DFT results

According to PBEsol, the $\mathrm{Va_{Nb}}^{0}$ defect in a sheet of NbSe$_{2}$ (36-site supercell) has a thickness between the outermost atoms of 3.346 Å, a mean outward NN displacement Δr around the defect of -0.076 Å and a max. displacement of host atoms of 0.083 Å.
At the PBE level, the $\mathrm{Ge_{As}}$ defect (site 2 of 3) in a sheet of AsPSi$_{2}$ (16.7% Ge-doped) shows a thickness between the outermost atoms of 4.820 Å and a change in the in-plane area per atom of -1.174 %.
According to r2SCAN, the $\mathrm{P_{S}}$ defect (next to 1 Sn and 2 Zr) in a sheet of S$_{6}$Sn$_{2}$Zr (8.33% P-doped) has a thickness between the outermost atoms of 3.138 Å, an average nearest-neighbor distance at the 3-coordinate dopant site of 2.622 Å and a change in the in-plane area per atom of 1.021 %.
At the PBE level, the $\mathrm{Va_{Se}}^{0}$ defect in a sheet of S$_{3}$SeSn$_{2}$ (36-site supercell) (remark: doubtful: the cell's symmetry or starting geometry may have kept it from a lower structure) shows a thickness between the outermost atoms of 3.462 Å, a mean outward NN displacement Δr around the defect of 0.319 Å and a max. displacement of host atoms of 0.321 Å.
According to PBE, the $\mathrm{Va_{F}}^{0}$ defect (site 3 of 4) in a sheet of BaF$_{8}$PbSn$_{2}$ (24-site supercell) has a thickness between the outermost atoms of 6.624 Å, a mean outward NN displacement Δr around the defect of -0.024 Å and a max. displacement of host atoms of 0.561 Å.
According to PBEsol, the $\mathrm{Se_{Sb}}^{0}$ defect (3-fold site) in a sheet of Bi$_{2}$Sb$_{2}$Se$_{3}$Te$_{3}$ (20-site supercell) has a thickness between the outermost atoms of 7.609 Å, a mean outward NN displacement Δr around the defect of 0.133 Å and a max. displacement of host atoms of 0.797 Å.
According to PBE, the $\mathrm{Va_{Se}}^{0}$ defect in a sheet of SSeSn (36-site supercell) has a thickness between the outermost atoms of 3.442 Å, a mean outward NN displacement Δr around the defect of 0.321 Å and a max. displacement of host atoms of 0.357 Å.
According to PBEsol, the $\mathrm{Sb_{Te}}^{0}$ defect (site 4 of 6) in a sheet of BiSb$_{3}$Te$_{6}$ (20-site supercell) has a thickness between the outermost atoms of 7.368 Å, a mean outward NN displacement Δr around the defect of -0.060 Å and a max. displacement of host atoms of 0.115 Å.